Simulation summary

transition-state theory on optB88-vdW//r2SCAN+rVV10 (no better than guessing on published processes) run on bare W(110) vs. a-SiO2 (4.1 OH/nm²), initial uptake of methoxo(methyl)bis(methylcyclopentadienyl)hafnium after the inhibitor bis(dimethylamino)dimethylsilane (100 Pa; a full layer wherever it stays), precursor at 10 Pa (remark: r2SCAN+rVV10 missed its lab check on sticking probabilities; first steps on ideal surfaces, not a film's selectivity; one patch of a glass that a learned potential made; the reference surface relaxed to a lower form; the slab has a lower form; this approach missed its lab check on selectivity; uptake on SiO2 may be too high; uptake on W(110) may be too high) finished: log10 of the uptake rate ratio of W(110) to SiO2 at 150 °C = -1.4, log10 of the uptake rate ratio of W(110) to SiO2 at 250 °C = -1.6, log10 of the uptake rate ratio of W(110) to SiO2 at 350 °C = -1.7